Simulation summary

Q: What does PBE0 give for SnSiGe2 (Cm, No. 8) (under biaxial strain of +1% in the (001) plane)?
A: The calculated smallest direct gap is 1.354 eV.

Q: What does PBEsol+D3(BJ) give for InGaSe2 (R3m) (-0.8% biaxial strain in the (0001) plane)?
A: The calculated smallest direct gap is 0.563 eV.

Q: What does r²SCAN give for HfSnSi2O8 (Pm, No. 6) (ε_biax = +3% in the (001) plane, all other strains zero)?
A: The calculated smallest direct gap is 2.659 eV.

Task: estimate the GGA-PBE result for Pb4SSeTe2 (Pmm2, No. 25).
Answer: calculated smallest direct gap 0.455 eV